The (102) face of Ti3Mo3B4 (Amm2) was studied in r2SCAN, where its surface energy equals 3.2 J/m².

Within r2SCAN+rVV10, the (10-2) face of BiTeSe4 (P2/m) (remark: perhaps lowered by a distortion) is found to have a surface energy of 0.2 J/m².

The (310) face of Mg2ZnSeS2 (Cmc21) was studied in r2SCAN, where its surface energy equals 0.5 J/m².

The (021) surface of BaCo5P3 (Cmcm) was studied in r2SCAN, where its surface energy equals 1.4 J/m².

The (110) surface of Ru2TiGe (Fm-3m) was studied in r2SCAN, where its surface energy equals 2.4 J/m².

Within PBEsol, the (2-1-11) face of GaSnO3 (P-31m) is found to have a surface energy of 0.8 J/m².

Within r2SCAN, the (111) face of CaNbO4 (P21/c) is found to have a surface energy of 0.8 J/m².

The (110) face of CdSnSbP (Cc) was studied in r2SCAN+rVV10 (remark: may be polar), where its surface energy equals 0.7 J/m².

Within r2SCAN+rVV10, the (102) face of LaNiAs2 (P4/nmm) (no spin) is found to have a surface energy of 1.0 J/m².

The (100) face of B2 RuAl was studied in r2SCAN, where its surface energy equals 2.8 J/m².

Within r2SCAN+rVV10, the (100) face of HgZn2Te2S (Cmc21) is found to have a surface energy of 0.4 J/m².

The (20-25) face of Hf6Zn7 (R-3m) was studied in r2SCAN, where its surface energy equals 1.9 J/m².

The (001) face of Ca(N3)2 (Fddd) was studied in r2SCAN, where its surface energy equals 0.3 J/m².

The (103) surface of La8Ge5Se (I-4) was studied in r2SCAN, where its surface energy equals 0.9 J/m².

Within r2SCAN, the (10-14) face of BaSrAuN (R3m) is found to have a surface energy of 0.4 J/m².

The (210) face of Sc2FeRh5B2 (P4/mbm) was studied in r2SCAN, where its surface energy equals 2.4 J/m².

Within r2SCAN+U, the (101) surface of Li5Ni2Fe5O12 (C2) is found to have a surface energy of 0.9 J/m².

The (011) face of KBaPS4 (Pnma) was studied in r2SCAN, where its surface energy equals 0.2 J/m².

The (40-1) face of PbI2Cl2 (C2/c) was studied in r2SCAN+rVV10 (remark: perhaps lowered by a distortion), where its surface energy equals 0.1 J/m².

Within r2SCAN, the (110) face of ordered Ta0.5Nb1.5Ni (Fmm2) (no spin) is found to have a surface energy of 2.7 J/m².

The (112) face of Hf3Zn5 (Cmcm) was studied in r2SCAN, where its surface energy equals 1.9 J/m².

The (021) face of ordered CuTe0.75S0.25 (Pmn21) was studied in r2SCAN+rVV10 (remark: perhaps lowered by a distortion), where its surface energy equals 0.5 J/m².

Within r2SCAN, the (110) face of IrIn2 (Fm-3m) is found to have a surface energy of 1.1 J/m².

Within r2SCAN, the (20-1) surface of Sm2RhGe2 (C2/m) is found to have a surface energy of 0.9 J/m².